Calculated properties

According to r2SCAN+U, BaCuRuO5 (C2/c, no. 15) has a field gradient Vzz (Ba) of 13.2 ×10²¹ V/m², a field gradient's asymmetry (Ba) of 0.18, a quadrupole coupling size (Ba) of 75.5 MHz, a highest NQR line (Ba) of 37.9 MHz, a field gradient Vzz (Cu) of -15.1 ×10²¹ V/m² and a field gradient's asymmetry (Cu) of 0.08. According to r²SCAN, SrRh2SnSb (P4/nmm, no. 129) has a field gradient Vzz (Sr) of 0.52 ×10²¹ V/m², a field gradient's asymmetry (Sr) of 0.00, a quadrupole coupling size (Sr) of 3.82 MHz, a highest NQR line (Sr) of 0.636 MHz, a field gradient Vzz (Sn) of -6.53 ×10²¹ V/m² and a field gradient's asymmetry (Sn) of 0.00.